DFT results

r2SCAN with HSE06 band edges predicts that phosphorus substituting for gallium in GaAs (under the most favourable growth conditions for the dopant, Δμ_P = -0.14 eV and Δμ_Ga = -0.9 eV relative to the elemental phases) (remark: not checked against measurements) has an energy of formation for net charge +2 with the electron chemical potential at the VBM of 0.73 eV, an energy of formation for net charge +1 with the electron chemical potential at the VBM of 1.27 eV, an energy of formation for net charge 0 with the electron chemical potential at the VBM of 2.17 eV, an energy of formation for net charge -1 with the electron chemical potential at the VBM of 3.64 eV, an energy of formation for net charge -2 with the electron chemical potential at the VBM of 5.60 eV and a defect formation enthalpy with the Fermi energy at midgap of 1.95 eV.
r2SCAN with HSE06 band edges gives B on Sr's site in cubic SrTiO3 (Pm-3m) (in the growth that favours it most, with chemical potentials relative to the elements of -0.66 eV for B and -3.26 eV for Sr) (remark: not checked against measurements) an energy of formation for net charge +1 with the electron chemical potential at the VBM of -1.72 eV and a defect formation enthalpy with the Fermi energy at midgap of -0.05 eV.
r2SCAN+rVV10 with HSE06 band edges + a hydrogenic model with r2SCAN's band mass predicts that Ru on Sb's site in rhombohedral Sb2Te3 (R-3m) (in the growth that favours it most, with chemical potentials relative to the elements of -0.92 eV for Ru and -0.09 eV for Sb) (remark: an unsure finite-size correction; not checked against measurements) has an energy of formation for net charge 0 with the electron chemical potential at the VBM of 1.41 eV.
r2SCAN with HSE06 band edges gives Y on Ti's site in anatase TiO2 (I41/amd) (in the growth that favours it most, with chemical potentials relative to the elements of -8.46 eV for Y and -7.8 eV for Ti) (remark: not checked against measurements) an energy of formation for net charge -1 with the electron chemical potential at the VBM of 3.90 eV and a defect formation enthalpy with the Fermi energy at midgap of 2.08 eV.
r2SCAN with HSE06 band edges gives phosphorus substituting for magnesium in MgO (under the most favourable growth conditions for the dopant, Δμ_P = 0 eV and Δμ_Mg = -2.1 eV relative to the elemental phases) (remark: an unsure finite-size correction; not checked against measurements) an energy of formation for net charge +3 with the electron chemical potential at the VBM of -5.99 eV and a defect formation enthalpy with the Fermi energy at midgap of 3.82 eV.
r2SCAN with HSE06 band edges predicts that interstitial Ta in CuAu-ordered GaAlAs2 (P-4m2) (an ordered alloy, in the growth that favours it most, with chemical potentials relative to the elements of -0.51 eV for Ta) (remark: a lower state may be missing; not checked against measurements) has an energy of formation for net charge +2 with the electron chemical potential at the VBM of 2.44 eV, an energy of formation for net charge +1 with the electron chemical potential at the VBM of 3.29 eV, an energy of formation for net charge 0 with the electron chemical potential at the VBM of 4.56 eV, an energy of formation for net charge -1 with the electron chemical potential at the VBM of 6.37 eV and a defect formation enthalpy with the Fermi energy at midgap of 4.21 eV.
HSE06 gives tantalum substituting for aluminum in alpha-Al2O3 (chemical potentials referenced to the elemental phases) (remark: a hybrid suits this metal reservoir poorly; not checked against measurements) an energy of formation for net charge -2 with the electron chemical potential at the VBM of 19.87 eV.
r2SCAN with HSE06 band edges gives chromium substituting for germanium in quartz-type GeO2 (under the most favourable growth conditions for the dopant, Δμ_Cr = -4.49 eV and Δμ_Ge = -3.08 eV relative to the elemental phases) (remark: not checked against measurements) an energy of formation for net charge +2 with the electron chemical potential at the VBM of -2.86 eV, an energy of formation for net charge +1 with the electron chemical potential at the VBM of -1.47 eV, an energy of formation for net charge 0 with the electron chemical potential at the VBM of 1.12 eV, an energy of formation for net charge -1 with the electron chemical potential at the VBM of 6.08 eV and a defect formation enthalpy with the Fermi energy at midgap of 1.12 eV.
r2SCAN with HSE06 band edges predicts that the titanium interstitial in trigonal LiNbO3 (under the most favourable growth conditions for the dopant, Δμ_Ti = -2.89 eV relative to the elemental phase) (remark: a lower state may be missing; not checked against measurements) has an energy of formation for net charge +2 with the electron chemical potential at the VBM of -6.20 eV.
r2SCAN+rVV10 with HSE06 band edges gives hafnium substituting for indium in InSb (under the most favourable growth conditions for the dopant, Δμ_Hf = -0.89 eV and Δμ_In = 0 eV relative to the elemental phases) (remark: an unsure finite-size correction; not checked against measurements) an energy of formation for net charge +1 with the electron chemical potential at the VBM of 1.38 eV and a defect formation enthalpy with the Fermi energy at midgap of 1.56 eV.
HSE06 gives zirconium substituting for tungsten in 2H-WSe2 (chemical potentials referenced to the elemental phases) (remark: a lower state may be missing; a hybrid suits this metal reservoir poorly; not checked against measurements) an energy of formation for net charge 0 with the electron chemical potential at the VBM of -1.14 eV.
r2SCAN with HSE06 band edges gives the carbon interstitial in ZnO (under the most favourable growth conditions for the dopant, Δμ_C = 0 eV relative to the elemental phase) (remark: a lower state may be missing; not checked against measurements) an energy of formation for net charge +2 with the electron chemical potential at the VBM of 0.86 eV, an energy of formation for net charge +1 with the electron chemical potential at the VBM of 2.33 eV and a defect formation enthalpy with the Fermi energy at midgap of 3.40 eV.
r2SCAN with HSE06 band edges gives yttrium substituting for aluminum in ScAl7N8 (Cm) (ordered alloy structure, 2a position with 4 bonds to N averaging 1.91 Å in the host, growth conditions minimizing the defect formation energy, μ − μ(element) = -2.89 eV for Y and -2.23 eV for Al) (remark: the host itself is unstable; the chemical potentials are unsure; not converged with the cell's size; not checked against measurements) an energy of formation for net charge 0 with the electron chemical potential at the VBM of 1.57 eV, an energy of formation for net charge -1 with the electron chemical potential at the VBM of 6.97 eV and an energy of formation for net charge -2 with the electron chemical potential at the VBM of 12.76 eV.
r2SCAN with HSE06 band edges predicts that Cl on O's site in ZrO2 (Pca21) (on the 4a site with 3 Zr + 1 O neighbours at a mean 2.23 Å, in the growth that favours it most, with chemical potentials relative to the elements of -2.72 eV for Cl and -5.37 eV for O) (remark: not converged with the cell's size; not checked against measurements) has an energy of formation for net charge +1 with the electron chemical potential at the VBM of -1.89 eV, an energy of formation for net charge -1 with the electron chemical potential at the VBM of 7.90 eV and a defect formation enthalpy with the Fermi energy at midgap of 0.86 eV.
r2SCAN+rVV10 with HSE06 band edges predicts that Ir on B's site in h-BN (P63/mmc) (in the growth that favours it most, with chemical potentials relative to the elements of 0 eV for Ir and -1.77 eV for B) (remark: not converged with the cell's size; not checked against measurements) has an energy of formation for net charge +1 with the electron chemical potential at the VBM of 5.09 eV, an energy of formation for net charge 0 with the electron chemical potential at the VBM of 6.68 eV, an energy of formation for net charge -1 with the electron chemical potential at the VBM of 10.48 eV and a defect formation enthalpy with the Fermi energy at midgap of 6.68 eV.
r2SCAN with HSE06 band edges + a hydrogenic model with r2SCAN's band mass gives interstitial Na in zinc-blende GaP (F-43m) (in the growth that favours it most, with chemical potentials relative to the elements of -0.46 eV for Na) (remark: a lower state may be missing; not checked against measurements) an energy of formation for net charge 0 with the electron chemical potential at the VBM of 2.85 eV.